Computed values

According to rev-vdW-DF2, the reaction cyclo[CH(SiI)CHCHCHCH]* → cyclo[CH(Si)CHCHCHCH]* + I* on Ru/Si-terminated CsCl-type RuSi(110) (remark: not checked against measurements) has a reaction energy for separately adsorbed reactants and products of 0.04 eV. According to rev-vdW-DF2//r2SCAN+rVV10, the reaction [C2H2N3]* + MoCl5 → Cl* + [C2H2N3]MoCl4 at a full inhibitor layer of 1,2,4-triazole (bound by triazole + NH2* → C2H2N3* + NH3; 3.4 per nm²) on a-Si<sub>3</sub>N<sub>4</sub> slab terminated by NH<sub>2</sub> (4.3 nm⁻²) and NH (4.3 nm⁻²) (1.16 nm² cell) (remark: not checked against measurements; its edge-sharing tetrahedra may be unusually reactive; one patch of a glass that a learned potential made; the slab has a lower form) has a ΔE<sub>rxn</sub> (separated reactants → adsorbed products) of -0.46 eV and a ΔE<sub>rxn</sub> (separated reactants → separated products) of 0.25 eV. At the rev-vdW-DF2 level, the decomposition of surface-bound MoHO<sub>2</sub>Br to surface-bound MoO<sub>2</sub>Br and hydrogen adatom on Mo(110) (remark: this method puts whole depositions too far uphill) shows a reaction energy for separately adsorbed reactants and products of -0.15 eV. According to r2SCAN+rVV10//rev-vdW-DF2, H<sub>2</sub>* + Br* → HBr* + H* on the mixed aluminum–scandium-terminated (111) surface of Al<sub>3</sub>Sc (remark: not checked against measurements) has a reaction energy for separately adsorbed reactants and products of 1.30 eV. According to optB88-vdW//rev-vdW-DF2, IrCl(ads) → Ir(ads) + Cl(ads) on O-covered Ir(111) (9.7 O atoms/nm²) (1.03 nm² cell) (remark: this method puts whole depositions too far uphill; the layer rearranges into a higher form than its reference, and a lower one may exist; the search may have missed a lower arrangement of the layer) has a reaction energy for separately adsorbed reactants and products of 0.68 eV. According to RPBE//rev-vdW-DF2, the reaction IrCl* + H* → Ir* + HCl* on Si-terminated IrSi(011) (axes b < a < c) (remark: this method puts whole depositions too far uphill) has a reaction energy for separately adsorbed reactants and products of 1.30 eV. According to optB88-vdW//rev-vdW-DF2, the CH<sub>2</sub>C(C)CH* fragmentation step giving CH<sub>2</sub>CC* + CH* on an Ru(10-11) slab (remark: not checked against measurements) has a reaction energy for separately adsorbed reactants and products of -0.82 eV. According to rev-vdW-DF2 on r2SCAN+rVV10 geometries, the reaction Si-Si + H2 → Si-H + H-Si of one molecule with one Si-Si bond in a-Si:H with C_H = 10 at.% (simulation cell: H<sub>12</sub>Si<sub>108</sub>) (at one 2.43 Å bond picked for a low product, with the attacked Si bonded to 4 Si, and the leaving Si to 4 Si at angles of 62°, 91° and 119° to the bond) (remark: the same calculation in r2SCAN+rVV10 missed its lab check on reaction energies; a learned potential made the glass; some cells of the glass have a lower form) has an energy of the product minus that of the free molecule plus the empty glass of -1.13 eV.